A (010)-oriented surface of GaAl2AsSb2 (Cm, No. 8) (4.2 Å film) was studied in rSCAN, where its electron affinity χ equals 3.72 eV. A (11-20)-oriented surface of Nb4B2SnS (P-6m2, No. 187) (6.6 Å film) was studied in DFT-PBEsol, where its calculated Eg equals 0.00 eV. K3OBr (P4/mbm, No. 127) was studied in DFT-HSE06, where its calculated Eg equals 2.14 eV. Within DFT-PBEsol, BaPbF6 (barium hexafluoroplumbate) (R-3, No. 148) (remark: doubtful) is found to have a harmonic mean of the directional hole effective masses of 7.692 mₑ. Substitutional Ga on the Hg site in HgZnS2 (P-4m2, No. 115) (1 in 8) was studied in DFT-r2SCAN, where its substitution energy equals -0.34 eV. Within r2SCAN+D3(BJ), a neutral missing Pt atom in SnPtSe4 (P-3m1, No. 164) (48-atom cell) is found to have a mean outward displacement of first-shell atoms from the defect site of -0.113 Å and a greatest distance moved by any host atom of 0.786 Å. Within r2SCAN+SOC, the (010) surface of TiPt2 (Immm) (11.3 Å film) (remark: doubtful: it includes the strain energy of another functional's geometry) is found to have a surface energy of 2.70 J/m^2. Within DFT-r2SCAN, a (001)-oriented surface of GeSi2O6 (C2/c, No. 15) (9.0 Å film) is found to have an electron affinity χ of 5.54 eV. Within DFT-PBEsol, a (001)-cut slab of Hf2CoNi6 (about 12 Å thick (on the ordered crystal's own axes)) is found to have an electronic density of states near the Fermi level (within about 0.2 eV) of 1.115 states/eV per atom, a spin polarization around the Fermi energy of -23.29 % and a largest on-site spin moment of 0.719 Bohr magnetons. Pd3Zn2O8 (C2/m) was studied in rev-vdW-DF2, where its calculated direct gap Eg,dir equals 1.204 eV. A (100)-oriented surface of NiNbO4 (I41md, No. 109) (9.8 Å film) was studied in DFT-PBEsol, where its net spin moment equals 0.17 μB/atom. Within DFT-PBEsol, a (100)-oriented surface of HfCo2Ga5 (I4/mmm, No. 139) (7.8 Å film) is found to have a WF of 4.57 eV. Within WC, TiMo (Pm-3m, No. 221) is found to have a calculated Eg of 0.00 eV. A (100)-oriented surface of ZnO (zinc(II) oxide) (Pnma, No. 62) (14.2 Å film) was studied in Tersoff (force field), where its surface energy equals 0.57 J/m^2. Within r2SCAN+D4, MgHgZn2Se4 (Cm) is found to have a calculated Eg of 1.24 eV. Within DFT-PBEsol, TaNb2Mo3 (P4/mmm, No. 123) is found to have a calculated Eg of 0.00 eV.